DFT results

HSE06 on r2SCAN+rVV10 geometries gives Zr in place of Hf at the 180° domain wall on (110) in polar orthorhombic (Pca21) Hf0.5Zr0.5O2 (with the tetragonal pattern reversed and the polar layers in register, cations ordered in planes that alternate along c, charge 0, defect at (0.5, 0.5, 0) of the non-polar parent's cell, one defect per 74 Å² of wall) (remark: not checked against measurements) a trapping energy of the defect at the domain wall, positive if attractive of 0.020 eV and an absolute domain-to-domain energy difference of the defect of 0.001 eV.

LDA on r2SCAN+rVV10 geometries gives aluminum substituted on the hafnium site at the 180° domain wall on (100) in ferroelectric Pca2_1 Hf₀.₅Zr₀.₅O₂ (with the tetragonal pattern reversed and the polar layers in register, cations ordered in planes that alternate along c, charge -1, defect at (0, 0, 0) of the non-polar parent's cell, one defect per 51 Å² of wall) (remark: not checked against measurements; the wall slides freely from some places; the wall is held partway through a step, so it depends on the defects' spacing; uncorrected for its images' field, which can attract the wall) a trapping energy of the defect at the domain wall, positive if attractive of 0.307 eV.